DFT results

PET-MAD-S 1.6 (machine-learned potential) predicts that GaAl2BAs4 (P3m1, trigonal) has an elastic constant C44 of 41.45 GPa.
DFT-PBEsol gives In2Al2AsSb3 (Pmm2, orthorhombic) ((100) plane strained biaxially by -0.8%) a volume of 29.8 Å³ per atom.